{"formula": "Zr3MoC2N2", "sg": "#1", "case": "neutral carbon-site vacancy (V_C) (next to 1 Mo and 5 Zr), 32-atom cell", "xc": "DFT (r2SCAN)", "average outward relaxation of the first-neighbor shell around the defect [Å]": 0.091, "largest displacement of a host atom [Å]": 0.186}
{"formula": "ordered Sc0.5In0.25Ga0.25N", "sg": "#47", "case": "neutral indium-site vacancy (V_In), 32-atom cell", "xc": "DFT (r2SCAN)", "average outward relaxation of the first-neighbor shell around the defect [Å]": 0.117, "largest displacement of a host atom [Å]": 0.137}